Simulation summary

gaseous Si2Br6 (name: hexabromodisilane) was studied in binary-encounter-Bethe (BEB) theory on G0W0 levels//ωB97X-D3(BJ) (remark: not checked against measurements), where its incident electron energy at maximum ionization cross section equals 60 eV. Within rev-vdW-DF2, an ordered monolayer of the carboxylic acid C13H23F3O2 (R-COOH → RCOO* + ½ H2, R = 12,12,12-trifluorododecyl) on clean iridium (111) surface (areal density 3.14 nm⁻², 1-molecule supercell) (remark: not checked against measurements; a thicker slab probably binds a little more strongly) is found to have a grafting energy per molecule from the vapour onto the ungrafted surface (favourable when negative) of -1.72 eV and an areal reaction energy ΔE/A (uncoated surface and gas as reference, ΔE < 0 favorable) of -5.4 eV/nm². A C atom (in C6H16NSi; bonded to H, 2 C and N; one of 2 alike) of reacted SiH3(NiPr2) (split into C6H16NSi (on Al and N) and H (on Al)) on clean AlN(10-10) (surface concentration Γ = 1.08 nm⁻²) was studied in HSE06 ΔSCF on r2SCAN+rVV10 geometries (remark: not checked against measurements; other products may be lower), where its core-level C 1s binding-energy shift (relative to C bonded to H, N and 2 C in gaseous SiH3(NiPr2)) equals 0.26 eV. An O atom (bonded to 2 In and 1 Ga; 3.34 Å from the defect) at an O vacancy (charge 0; the missing O was bonded to 1 In and 2 Ga; nearest metals Ga at 1.6 Å, Ga at 1.6 Å, In at 2.3 Å, Ga at 3.5 Å and Ga at 3.8 Å) in non-crystalline In–Ga–Zn oxide with [In]:[Ga]:[Zn] = 2:3:1 was studied in r²SCAN (remark: not checked against measurements; a learned potential made the glass; with the core hole its sign may differ), where its initial-state O 1s core-level binding energy shift relative to the O average in the defect-free film equals 0.55 eV and its initial-state O 1s core-level binding energy shift relative to the same atom in the defect-free structure equals 0.24 eV.